{"formula": "SrCaO₄", "sg": "C2/m", "xc": "PBEsol", "mean distance d_avg of the 6 nearest atoms from the Sr site [Å]": 2.508}